r²SCAN on HSE06 geometries predicts that an Ag substitutional on Zn next to a Li interstitial defect in wurtzite ZnO (charge +1, spin 1/2, about Cs symmetry, nucleus: Zn with 4 O at 1.95 to 1.99 Å, 2.97 Å from the atom with the most spin, mean of 2 alike) (remark: the isotropic part lacks core polarization) has a ⁶⁷Zn isotropic hyperfine interaction A_iso of -7.57 MHz and a ⁶⁷Zn anisotropic hyperfine constant b (A∥ = a + 2b) of -1.19 MHz.